Computed values

baddeleyite-type HfO2, B interstitial defect, μ_tot(q = -1) = 0 μB, μ_tot(q = -2) = 1 μB
functional: HISS
remark: one charge is never the lowest (negative U); from an extrapolated curve; such barriers missed their lab check, and real ones can be far lower
Marcus-theory energy barrier to electron capture, initial charge -1: 0.11 eV

α-quartz SiO2 (space group P3_221), Pt substitutional on Si, μ_tot(q = 0) = 2 μB, μ_tot(q = -1) = 1 μB
functional: DFT-r2SCAN
remark: one vibration describes it poorly; such barriers missed their lab check, and real ones can be far lower
Marcus-theory energy barrier to electron capture, initial charge 0: 2.22 eV
classical hole capture barrier at charge -1 from the configuration coordinate diagram: 1.74 eV
non-radiative hole-capture barrier by Marcus theory, starting from charge state -1: 0.85 eV